Simulation summary

Q: What does PBE+U give for CaGeV$_{2}$O$_{8}$ (C2/c)?
A: The computed E$_{CBM}$ − E$_{VBM}$ over the mesh k-points only (may exceed the true E$_{g}$, taken as 0 if below 0.1 eV) is 2.85 eV.